Computed values

MgO(111) (hydroxylated, bridging OH: 13.1 nm⁻²), reacted SiH2Cl2 (split into SiH2 (on O) and 2 × Cl (with no bond to the surface)), coverage 1.09 per nm² by r2SCAN on r2SCAN+rVV10 geometries (remark: other products may be lower) → ΔVL on adsorption with respect to the adsorbate-free substrate 3.69 eV
amorphous In-Ga oxide (In:Ga = 1:5), Ga atom (bonded to 4 O; 3.72 Å from the defect) at interstitial H (charge +1; as a hydroxyl; nearest metals Ga at 2.4 Å, Ga at 2.6 Å, Ga at 2.7 Å, In at 2.8 Å and In at 2.9 Å) by r2SCAN (remark: such values missed their lab check; a learned potential made the glass) → nuclear quadrupole coupling constant C_Q of ⁷¹Ga 32.7 MHz, asymmetry ηQ of the quadrupole coupling tensor 0.47
wurtzite AlN (P63mc), substitutional yttrium impurity at the aluminum site (Y_Al), charge +1, spin 1/2, about Cs symmetry, nucleus: Al with 4 N at 1.85 to 1.91 Å, 1.91 Å from the atom with the most spin, mean of 2 alike by DD-PBE0 on HSE06 geometries → quadrupole coupling constant CQ(²⁷Al) 7.84 MHz, spin-up minus spin-down electron count in the atom's Voronoi cell -0.006 electrons
adsorbate-free Mo(110), band of the antisymmetric C-H stretch of CH3 bonded to C (mixed with the antisymmetric C-H stretch of CH2 bonded to C and Zn; the 2nd highest in wavenumber of 3 such; one mode per cell) at the reacting site after the step ZnEt2 → ZnEt* + Et*, 1.1 nm² cell by r2SCAN+rVV10 (remark: the product may have lower forms) → d_avg of the bonds involved in the stretching mode 1.095 Å, bond-projected interatomic force constant in Cartesian coordinates 29.2 eV/Å², share of the assigned vibration in the band 71 %
the gas-phase oxidative addition Rh(EtCp) + CH4 → RhH(EtCp)(CH3) by ωB97M-V//ωB97X-D3(BJ) (remark: this method missed its lab check on activation energies) → singlet TS enthalpy at 298 K with respect to the isolated reactants (step 2 of 2) 5.5 kJ mol⁻¹
wurtzite ZnO (P63mc), Pb on Zn's site, neutral, averaged over directions by r2SCAN + T-matrix and Boltzmann transport (remark: this method missed its lab check) → lattice thermal conductivity (LTC) with 1 × 10^17 defects/cm^3 at T = 300 K 47.9 W/m-K, κ_lat(300 K) at a defect concentration of 1×10¹⁸ cm⁻³ 46.7 W/m-K, 300 K lattice thermal conductivity at a defect density of 1E19 cm-3 40.5 W/m-K, kph (300 K, defect conc. 1e20 cm⁻³) 25.1 W/m-K, lattice part of the thermal conductivity at 300 K with 1 × 10²¹ defects per cm³ 8.82 W/m-K
O vacancy with added H and F near the interface of amorphous Al2O3 on β-Ga2O3(-201), 1.1 Å into the β-Ga2O3 from interface 1 by HSE06 (remark: one site in one model; its depth differs with its charge; not checked against measurements) → binding energy (positive if bound) relative to free H and F atoms, charge +2 before and after 8.46 eV, binding energy (positive if bound) relative to a free H atom and a free F atom (Fermi level at the VBM of β-Ga2O3) 8.46 eV, binding energy (positive if bound) relative to a free H atom and a free F atom (Fermi level at mid-gap of β-Ga2O3) 8.46 eV, binding energy (positive if bound) relative to a free H atom and a free F atom (Fermi level at the CBM of β-Ga2O3) 4.83 eV
reaction 13 Al(CH3CH(CH2)CH3)3(g) + 3 [CuI]3(g) → Cu9Al4(s) + 9 Al(CH3CH(CH2)CH3)2I(g) + 21 CH3C(CH2)CH3(g) + 21/2 H2(g) by CCSD(T) with measured sublimation enthalpies and rev-vdW-DF2's formation energy of the solid → reaction enthalpy at 298 K 4.64 eV